Simulation summary

According to r2SCAN meta-GGA, O at the Σ11 (113)[11̄0] symmetric tilt grain boundary in fcc Rh (interstitial impurity, 8.35 impurity atoms per nm²) has a closest O-Rh approach of 1.92 Å, an O solute Bader net charge of -0.91 e and a dilation normal to the GB plane relative to the clean GB of 0.53 Å.